Computed values

LAK on r2SCAN geometries predicts that an O atom (bonded to 2 In and 1 Ga at 1.82 to 2.34 Å) in amorphous In-Ga-O with In:Ga = 3:1 (defect-free, quenched sample 4) (remark: such values missed their lab check; a learned potential made the glass) has a ¹⁷O quadrupolar coupling constant C_Q of 4.24 MHz. HSE06 on r2SCAN geometries predicts that an O atom (bonded to 3 In and 1 Zn; 3.04 Å from the defect) at interstitial H (charge +1; as a hydroxyl; nearest metals In at 2.4 Å, In at 2.6 Å, Ga at 2.6 Å, Ga at 2.6 Å and Zn at 2.7 Å) in a-In–Ga–Zn–O with cation ratio In:Ga:Zn = 3:2:1 (remark: such values missed their lab check; a learned potential made the glass) has a ¹⁷O quadrupolar coupling constant C_Q of 1.97 MHz. r2SCAN gives an O atom (bonded to 1 In, 1 Ga and 2 Zn; 3.94 Å from the defect) at an O vacancy (charge 0; the missing O was bonded to 1 In, 1 Ga and 2 Zn; nearest metals Ga at 1.7 Å, Zn at 1.8 Å, Zn at 2.3 Å, In at 2.4 Å and Zn at 3.2 Å) in amorphous InGaZnO4 (remark: such values missed their lab check; a learned potential made the glass; the sign means little, as η is near 1) a ¹⁷O quadrupolar coupling constant C_Q of 3.47 MHz and an electric-field-gradient (EFG) asymmetry η of 0.97. r2SCAN with semicore states gives an O atom (bonded to 1 In and 2 Ga at 1.84 to 2.18 Å) (the higher in coupling of 2 such) in amorphous In-Ga-Zn oxide (In:Ga:Zn = 2:3:1) (defect-free, quenched sample 2) (remark: such values missed their lab check; a learned potential made the glass) a ¹⁷O quadrupolar coupling constant C_Q of 5.26 MHz. LAK on r2SCAN geometries gives an O atom (neighbours Zn at 1.94 Å (which has 4 O), Ga at 2.06 Å (5 O), Zn at 2.12 Å (5 O), In at 2.30 Å (5 O); 3.25 Å from the defect) at an O vacancy (charge 0; the missing O was bonded to 3 In and 1 Zn; nearest metals In at 1.8 Å, Zn at 1.8 Å, In at 2.5 Å, In at 3.1 Å and Zn at 3.6 Å) in a-In–Ga–Zn–O with cation ratio In:Ga:Zn = 4:2:3 (remark: such values missed their lab check; a learned potential made the glass) a ¹⁷O quadrupolar coupling constant C_Q of -2.13 MHz and an electric-field-gradient (EFG) asymmetry η of 0.42. HSE06 on r2SCAN geometries predicts that an O atom (bonded to 1 Ga and 3 Zn; 2.84 Å from the defect) at an O vacancy holding two H (charge 0; as two H on metals; the missing O was bonded to 2 Ga and 1 Zn; nearest metals Ga at 1.7 Å, Zn at 1.9 Å, Ga at 2.9 Å, Zn at 3.4 Å and Zn at 3.6 Å) in amorphous Ga-Zn-O with Ga:Zn = 1:5 (remark: such values missed their lab check; a learned potential made the glass; includes a lasting rearrangement of the glass) has a ¹⁷O quadrupolar coupling constant C_Q of 2.86 MHz. LAK on r2SCAN geometries predicts that an O atom (bonded to 4 In; 3.65 Å from the defect) at an O vacancy holding one H (charge +1; as H on metal; the missing O was bonded to 4 In; nearest metals In at 2.2 Å, In at 2.2 Å, In at 2.4 Å, In at 2.6 Å and In at 3.6 Å) in amorphous In2O3 (remark: such values missed their lab check; a learned potential made the glass; includes a lasting rearrangement of the glass) has a ¹⁷O quadrupolar coupling constant C_Q of -1.57 MHz. r2SCAN predicts that an O atom (bonded to 1 In and 2 Ga; 3.86 Å from the defect) at interstitial H (charge -1; as H on metal; nearest metals In at 1.7 Å, Ga at 2.5 Å, Ga at 2.6 Å, Zn at 3.2 Å and Ga at 3.3 Å) in amorphous In-Ga-Zn oxide (In:Ga:Zn = 2:2:1) (remark: such values missed their lab check; a learned potential made the glass; usually not the lowest form at this charge; includes a lasting rearrangement of the glass) has a ¹⁷O quadrupolar coupling constant C_Q of 4.67 MHz and an electric-field-gradient (EFG) asymmetry η of 0.40. r2SCAN predicts that an O atom (bonded to 2 In and 2 Zn; 3.87 Å from the defect) at an O vacancy holding one H (charge -1; as H on metal; the missing O was bonded to 1 In and 3 Zn; nearest metals Zn at 2.0 Å, Zn at 2.1 Å, Zn at 2.4 Å, In at 2.5 Å and Zn at 3.1 Å) in amorphous In-Zn-O with In:Zn = 1:3 (remark: such values missed their lab check; a learned potential made the glass; it may ionize in a larger cell; metals trap two of the electrons, and in HSE06 such forms are almost never as stable as charge +1; includes a lasting rearrangement of the glass) has a ¹⁷O quadrupolar coupling constant C_Q of 3.47 MHz and an electric-field-gradient (EFG) asymmetry η of 0.57. HSE06 on r2SCAN geometries gives an O atom (bonded to 2 In and 1 Ga; 2.73 Å from the defect) at interstitial H (charge -1; as H on metal; nearest metals In at 1.9 Å, In at 2.0 Å, Ga at 2.6 Å, In at 2.9 Å and Ga at 3.4 Å) in amorphous In-Ga-O with In:Ga = 1:1 (remark: such values missed their lab check; a learned potential made the glass; usually not the lowest form at this charge; includes a lasting rearrangement of the glass) a ¹⁷O quadrupolar coupling constant C_Q of 4.50 MHz. HSE06 on r2SCAN geometries gives an O atom (bonded to 2 In and 1 Ga; 3.21 Å from the defect) at an O vacancy (charge 0; the missing O was bonded to 2 In, 1 Ga and 1 Zn; nearest metals In at 1.4 Å, Ga at 1.7 Å, Zn at 2.5 Å, In at 2.5 Å and In at 3.7 Å) in a-In–Ga–Zn–O with cation ratio In:Ga:Zn = 3:1:1 (remark: such values missed their lab check; a learned potential made the glass) a ¹⁷O quadrupolar coupling constant C_Q of 4.73 MHz. HSE06 on r2SCAN geometries gives an O atom (bonded to 2 In and 2 Zn; 2.75 Å from the defect) at interstitial H (charge -1; as H on metal; nearest metals In at 1.9 Å, In at 1.9 Å, In at 2.4 Å, Zn at 2.7 Å and In at 3.0 Å) in a-In–Ga–Zn–O with cation ratio In:Ga:Zn = 10:1:1 (remark: such values missed their lab check; a learned potential made the glass; usually not the lowest form at this charge) a ¹⁷O quadrupolar coupling constant C_Q of 1.65 MHz. r2SCAN gives an O atom (bonded to 3 In and 1 Zn; 3.88 Å from the defect) at interstitial H (charge -1; as a hydroxyl; nearest metals Zn at 2.4 Å, Zn at 2.5 Å, In at 2.7 Å, Zn at 2.9 Å and Zn at 3.3 Å) in a-In–Ga–Zn–O with cation ratio In:Ga:Zn = 5:1:6 (remark: such values missed their lab check; a learned potential made the glass; it may ionize in a larger cell; metals trap two of the electrons, and in HSE06 such forms are almost never as stable as charge +1; the sign means little, as η is near 1) a ¹⁷O quadrupolar coupling constant C_Q of 3.36 MHz and an electric-field-gradient (EFG) asymmetry η of 0.95. LAK on r2SCAN geometries gives an O atom (bonded to 3 Ga; to 2 Ga without the defect; 3.02 Å from the defect) at an O vacancy holding one H (charge -1; as H on metal; the missing O was bonded to 3 Ga; nearest metals Ga at 1.7 Å, Ga at 1.9 Å, Ga at 2.3 Å, Ga at 3.4 Å and Ga at 3.6 Å) in amorphous-phase Ga₂O₃ (remark: such values missed their lab check; a learned potential made the glass; metals trap two of the electrons, and in HSE06 such forms are almost never as stable as charge +1; the sign means little, as η is near 1) a ¹⁷O quadrupolar coupling constant C_Q of 4.94 MHz. LAK on r2SCAN geometries gives an O atom (bonded to 2 In and 2 Ga; 2.91 Å from the defect) at an O vacancy holding one H (charge -1; as H on metal; the missing O was bonded to 2 In and 2 Ga; nearest metals Ga at 1.9 Å, Ga at 2.4 Å, In at 2.5 Å, In at 2.6 Å and In at 2.7 Å) in amorphous In-Ga-O with In:Ga = 1:2 (remark: such values missed their lab check; a learned potential made the glass; metals trap two of the electrons, and in HSE06 such forms are almost never as stable as charge +1) a ¹⁷O quadrupolar coupling constant C_Q of -2.83 MHz. r2SCAN gives an O atom (neighbours In at 2.06 Å (which has 5 O), In at 2.16 Å (5 O), In at 2.32 Å (6 O); 2.36 Å from the defect) at an O vacancy (charge +2; the missing O was bonded to 4 In; nearest metals In at 2.1 Å, In at 2.2 Å, In at 2.4 Å, In at 2.8 Å and In at 3.6 Å) in amorphous In-Zn-O with In:Zn = 5:1 (remark: such values missed their lab check; a learned potential made the glass; the sign means little, as η is near 1) a ¹⁷O quadrupolar coupling constant C_Q of 5.14 MHz and an electric-field-gradient (EFG) asymmetry η of 0.91. HSE06 on r2SCAN geometries predicts that an O atom (bonded to 4 Zn; 2.81 Å from the defect) at interstitial H (charge -1; as H on metal; nearest metals Zn at 1.6 Å, Zn at 1.8 Å, Zn at 2.3 Å, Zn at 3.1 Å and In at 3.3 Å) in amorphous In-Zn oxide (In:Zn = 1:2) (remark: such values missed their lab check; a learned potential made the glass; usually not the lowest form at this charge; includes a lasting rearrangement of the glass) has a ¹⁷O quadrupolar coupling constant C_Q of 1.90 MHz. HSE06 on r2SCAN geometries predicts that an O atom (bonded to 1 In and 2 Zn; to 2 In and 2 Zn without the defect; 2.81 Å from the defect) at interstitial H (charge -1; as a hydroxyl; nearest metals Zn at 2.4 Å, Zn at 2.5 Å, In at 2.5 Å, In at 2.9 Å and In at 3.3 Å) in amorphous In-Ga-Zn oxide (In:Ga:Zn = 5:1:3) (remark: such values missed their lab check; a learned potential made the glass; it may ionize in a larger cell; metals trap two of the electrons, and in HSE06 such forms are almost never as stable as charge +1; includes a lasting rearrangement of the glass) has a ¹⁷O quadrupolar coupling constant C_Q of -3.47 MHz. LAK on r2SCAN geometries predicts that an O atom (bonded to 1 In, 1 Ga and 2 Zn at 1.89 to 2.38 Å) in amorphous In-Ga-Zn oxide (In:Ga:Zn = 1:1:4) (defect-free, quenched sample 3) (remark: such values missed their lab check; a learned potential made the glass) has a ¹⁷O quadrupolar coupling constant C_Q of 2.75 MHz. HSE06 on r2SCAN geometries gives an O atom (bonded to 1 In and 3 Zn at 1.97 to 2.25 Å) in a-In–Ga–Zn–O with cation ratio In:Ga:Zn = 1:1:2 (defect-free, quenched sample 3) (remark: such values missed their lab check; a learned potential made the glass) a ¹⁷O quadrupolar coupling constant C_Q of -4.91 MHz. HSE06 on r2SCAN geometries predicts that an O atom (bonded to 1 In, 1 Ga and 1 Zn at 1.90 to 2.08 Å) in a-In–Ga–Zn–O with cation ratio In:Ga:Zn = 2:1:2 (defect-free, quenched sample 1) (remark: such values missed their lab check; a learned potential made the glass) has a ¹⁷O quadrupolar coupling constant C_Q of 3.29 MHz. LAK on r2SCAN geometries predicts that an O atom (bonded to 3 In and 1 Zn; 2.79 Å from the defect) at interstitial H (charge +1; as a hydroxyl; nearest metals In at 2.6 Å, Zn at 2.6 Å, In at 2.7 Å, In at 3.1 Å and In at 3.2 Å) in amorphous In-Zn-O with In:Zn = 2:1 (remark: such values missed their lab check; a learned potential made the glass; includes a lasting rearrangement of the glass) has a ¹⁷O quadrupolar coupling constant C_Q of -3.48 MHz. HSE06 on r2SCAN geometries predicts that an O atom (bonded to 1 In, 1 Ga and 1 Zn; 2.71 Å from the defect) at an O vacancy holding one H (charge +1; as H on metal; the missing O was bonded to 2 Ga and 1 Zn; nearest metals Ga at 1.8 Å, Zn at 1.9 Å, Ga at 2.6 Å, Ga at 2.7 Å and Ga at 3.7 Å) in amorphous In-Ga-Zn oxide (In:Ga:Zn = 2:1:1) (remark: such values missed their lab check; a learned potential made the glass) has a ¹⁷O quadrupolar coupling constant C_Q of 5.38 MHz. r2SCAN predicts that an O atom (bonded to 2 Ga and 1 Zn; 3.11 Å from the defect) at an O vacancy (charge 0; the missing O was bonded to 3 Ga; nearest metals Ga at 1.6 Å, Ga at 1.6 Å, Ga at 2.4 Å, Ga at 3.2 Å and Zn at 3.4 Å) in a-In–Ga–Zn–O with cation ratio In:Ga:Zn = 1:2:1 (remark: such values missed their lab check; a learned potential made the glass) has a ¹⁷O quadrupolar coupling constant C_Q of 5.46 MHz and an electric-field-gradient (EFG) asymmetry η of 0.52.